First-principles data

* lanthanum gold nitride (La3AuN) (Ima2): r2SCAN+rVV10 calculated band-gap energy (incl. SOC) 0.00 eV
* Cr-Pd-Au compound Cr2Pd9Au (P4/mmm): r2SCAN meta-GGA calculated band-gap energy (incl. SOC) 0.00 eV
* GaSnTe (R-3m): HSE06 hybrid DFT calculated band-gap energy (incl. SOC) 0.00 eV
* Y6Sb2Te3S (C2/m): HSE06 hybrid DFT calculated band-gap energy (incl. SOC) 0.00 eV